Relaxed structures from a DFT study of CH2 on S's site in free-standing monolayer 2H-WS2

They can include metastable forms and reference structures, such as a clean host or a free molecule. Learned potentials proposed many of the starting structures, and made any amorphous part.

A slab (CH2S71W36, charge +1, net moment 1 μB), relaxed in HSE06:
110
Lattice="18.9535 0 0 -9.4768 16.4142 0 0 0 19" pbc="T T F"
S 0.009 1.829 7.57
S 3.149 1.835 7.635
S 6.317 1.824 7.634
S 9.473 1.823 7.63
S 12.635 1.829 7.622
S 15.796 1.821 7.605
S 1.584 4.546 7.635
S -1.574 4.572 7.612
S 4.733 4.556 7.634
S 7.896 4.563 7.634
S 11.059 4.56 7.631
S 14.214 4.562 7.624
S -3.156 7.294 7.63
S -0.001 7.297 7.627
S 3.159 7.294 7.633
S 6.321 7.292 7.634
S 9.476 7.294 7.633
S 12.637 7.3 7.632
S -4.741 10.029 7.634
S -1.58 10.034 7.631
S 1.582 10.029 7.63
S 4.737 10.027 7.63
S 7.899 10.033 7.631
S 11.061 10.029 7.632
S -6.318 12.769 7.63
S -3.156 12.764 7.631
S -0.003 12.764 7.629
S 3.158 12.767 7.627
S 6.322 12.763 7.622
S 9.479 12.763 7.624
S -7.883 15.5 7.612
S -4.737 15.499 7.627
S -1.58 15.505 7.631
S 1.58 15.501 7.627
S 4.731 15.498 7.616
S 7.895 15.505 7.605
W 0.012 0.024 9.148
W -1.553 2.734 9.149
W 3.157 0.001 9.181
W 9.481 -0.002 9.188
W 12.639 0.006 9.18
W 1.539 2.713 9.191
W 4.738 2.734 9.193
W 7.897 2.74 9.191
W 11.054 2.733 9.186
W 14.227 2.733 9.174
W 0.001 5.468 9.181
W 3.158 5.472 9.193
W 6.312 5.468 9.194
W 9.481 5.469 9.191
W 12.639 5.477 9.188
W 15.797 5.462 9.183
W -4.732 8.203 9.192
W -1.579 8.211 9.188
W 1.575 8.204 9.189
W 4.743 8.204 9.191
W 7.898 8.212 9.191
W 11.053 8.205 9.192
W -6.318 10.949 9.192
W -3.162 10.941 9.191
W 0.004 10.94 9.189
W 3.16 10.947 9.188
W 6.314 10.942 9.186
W 9.483 10.942 9.188
W -4.734 13.676 9.188
W -1.579 13.683 9.189
W 1.576 13.676 9.186
W 4.745 13.678 9.18
W 7.902 13.69 9.174
W 11.049 13.685 9.183
W -3.164 16.411 9.189
W 6.313 16.411 9.166
C -0.125 1.751 10.416
S 3.156 1.813 10.741
S 6.32 1.821 10.749
S 9.478 1.822 10.747
S 12.646 1.827 10.739
S 15.824 1.825 10.719
S -1.565 4.53 10.735
S 1.57 4.563 10.741
S 11.063 4.556 10.747
S 14.22 4.552 10.74
S -3.152 7.285 10.747
S -0.004 7.291 10.745
S 3.158 7.298 10.749
S 12.638 7.296 10.75
S -1.579 10.033 10.749
S 1.583 10.03 10.747
S 4.738 10.032 10.747
S 7.898 10.038 10.747
S 11.059 10.032 10.75
S -6.323 12.777 10.746
S -3.157 12.766 10.749
S -0.001 12.766 10.747
S 3.163 12.772 10.743
S 6.327 12.774 10.739
S 9.473 12.774 10.74
S -7.916 15.53 10.735
S -4.744 15.5 10.745
S -1.578 15.505 10.748
S 1.587 15.503 10.743
S 4.744 15.505 10.735
S 7.913 15.527 10.719
S 4.734 4.556 10.754
S 7.898 4.562 10.751
S 6.321 7.295 10.751
S 9.475 7.294 10.751
S -4.74 10.029 10.75
H 0.801 2.284 10.872
H -0.478 1.549 11.43

A slab (CH2S71W36, charge -1, net moment 1 μB), relaxed in HSE06:
110
Lattice="18.9535 0 0 -9.4768 16.4142 0 0 0 19" pbc="T T F"
S 0 1.822 7.569
S 3.164 1.821 7.617
S 6.319 1.829 7.638
S 9.477 1.829 7.641
S 12.635 1.828 7.638
S 15.789 1.821 7.617
S -1.581 4.569 7.609
S 1.581 4.569 7.609
S 4.741 4.562 7.631
S 7.898 4.562 7.641
S 11.056 4.562 7.641
S 14.212 4.562 7.631
S -3.16 7.301 7.628
S 0 7.307 7.621
S 3.16 7.301 7.628
S 6.32 7.299 7.638
S 9.477 7.299 7.641
S 12.634 7.299 7.638
S -4.74 10.037 7.638
S -1.581 10.038 7.633
S 1.581 10.038 7.633
S 4.74 10.037 7.638
S 7.897 10.035 7.643
S 11.056 10.035 7.643
S -6.32 12.773 7.64
S -3.158 12.772 7.638
S 0 12.773 7.637
S 3.158 12.772 7.638
S 6.32 12.773 7.64
S 9.477 12.771 7.64
S -7.91 15.509 7.645
S -4.736 15.506 7.635
S -1.579 15.507 7.639
S 1.579 15.507 7.639
S 4.736 15.506 7.635
S 7.91 15.509 7.645
W -1.557 2.724 9.149
W 1.557 2.724 9.149
W 3.161 0.012 9.184
W 6.317 0.007 9.193
W 9.477 0.006 9.196
W 12.636 0.007 9.193
W 15.792 0.012 9.184
W 0 0.06 9.193
W 4.728 2.737 9.186
W 7.895 2.738 9.196
W 11.058 2.738 9.196
W 14.225 2.737 9.186
W -3.155 5.473 9.177
W 0 5.476 9.166
W 3.155 5.473 9.177
W 6.316 5.474 9.192
W 9.477 5.475 9.197
W 12.637 5.474 9.192
W -4.736 8.209 9.19
W -1.578 8.209 9.183
W 1.578 8.209 9.183
W 4.736 8.209 9.191
W 7.897 8.209 9.196
W 11.056 8.209 9.196
W -6.317 10.95 9.195
W -3.158 10.947 9.192
W 0 10.948 9.19
W 3.158 10.947 9.192
W 9.477 10.95 9.198
W 6.317 10.95 9.195
W -4.738 13.684 9.194
W -1.579 13.682 9.194
W 1.579 13.682 9.194
W 4.738 13.684 9.194
W 7.901 13.677 9.197
W 11.052 13.677 9.197
C 0 1.977 10.415
S 3.12 1.835 10.734
S 6.308 1.83 10.748
S 12.646 1.83 10.748
S 15.834 1.835 10.734
S -1.569 4.541 10.717
S 1.569 4.541 10.717
S 4.728 4.562 10.74
S 14.226 4.562 10.739
S -3.152 7.291 10.739
S 0 7.29 10.733
S 3.152 7.291 10.739
S 6.314 7.297 10.748
S 12.639 7.297 10.748
S -4.736 10.033 10.747
S -1.579 10.03 10.744
S 1.579 10.03 10.744
S 4.736 10.033 10.747
S -3.158 12.77 10.748
S 0 12.77 10.748
S 3.158 12.77 10.748
S -7.888 15.514 10.737
S -4.741 15.512 10.746
S -1.582 15.507 10.749
S 1.582 15.507 10.749
S 4.741 15.512 10.746
S 7.888 15.514 10.737
S 9.477 1.829 10.752
S 7.893 4.563 10.751
S 11.06 4.563 10.751
S 9.477 7.299 10.752
S 7.895 10.034 10.751
S 11.059 10.034 10.751
S -6.316 12.772 10.751
S 6.316 12.772 10.751
S 9.477 12.772 10.756
H 0.001 0.903 10.862
H 0 2.379 11.431
